r2SCAN meta-GGA run on Si: the Si(001) surface with 1 Cl and 2 F added, and 1 Si removed, structure 6180ec finished: E − E_start = -0.71 eV
PBEsol run on HfO2: monoclinic HfO2 with 1 Ti and 2 H added, and 1 Hf removed, structure e0593f finished: E − E_start = -0.23 eV